Calculated properties

HSE06 (relaxed in HSE06) run on interstitial H in amorphous In-Ga-O with an In/Ga atomic ratio of 2/1, sample-averaged, E_F = CBM, ½H2 reference (remark: a learned potential made the glass; the activation energy is too high, to judge by measurements) finished: lowest formation energy plus long-range migration barrier (charge +1) = 0.12 eV
HSE06 (relaxed in HSE06) run on interstitial H in amorphous In-Ga-Zn oxide (In:Ga:Zn = 3:1:2), mean over samples, Fermi level at the conduction band minimum, against ½H2 (remark: a learned potential made the glass; the activation energy is too high, to judge by measurements) finished: lowest formation energy plus long-range migration barrier (charge +1) = 0.04 eV
r2SCAN run on interstitial H in amorphous Ga-Zn-O with an Ga/Zn atomic ratio of 1/2, sample-averaged, E_F = CBM, ½H2 reference (remark: a learned potential made the glass; the activation energy is too high, to judge by measurements) finished: lowest formation energy plus long-range migration barrier (charge +1) = 0.43 eV
HISS run on interstitial H in amorphous In-Ga-O with an In/Ga atomic ratio of 1/2, N = 180 atoms, sample 8, E_F − E_CBM = 0, with respect to ½H2 (remark: a learned potential made the glass; the activation energy is too high, to judge by measurements; the highest saddle's energy is only estimated) finished: lowest formation energy plus long-range migration barrier (charge +1) = 1.11 eV
HSE06 run on oxygen vacancy in amorphous indium–zinc oxide (In:Zn atomic ratio 1:2), N = 156 atoms, sample 7, E_F − E_CBM = 0, with respect to ½O2 (remark: a learned potential made the glass; not checked against measurements; the highest saddle's energy is only estimated) finished: lowest formation energy plus long-range migration barrier (charge +2) = 2.60 eV
HSE06 run on oxygen vacancy point defect in non-crystalline In2O3, sample-averaged, E_F = CBM, ½O2 reference (remark: a learned potential made the glass; not checked against measurements) finished: lowest formation energy plus long-range migration barrier (charge +2) = 2.18 eV
HISS run on hydrogen interstitial defect in amorphous In-Ga-Zn oxide of metal composition In:Ga:Zn = 2:3:1, N = 174 atoms, sample 6, E_F − E_CBM = 0, with respect to ½H2 (remark: a learned potential made the glass; the activation energy is too high, to judge by measurements) finished: lowest formation energy plus long-range migration barrier (charge +1) = 0.76 eV
HISS run on oxygen vacancy (V_O) in amorphous indium gallium zinc oxide with In:Ga:Zn = 3:2:1, N = 174 atoms, sample 2, E_F − E_CBM = 0, with respect to ½O2 (remark: a learned potential made the glass; not checked against measurements; the highest saddle's energy is only estimated; corrected for the glass's own relaxation) finished: lowest formation energy plus long-range migration barrier (charge +2) = 4.10 eV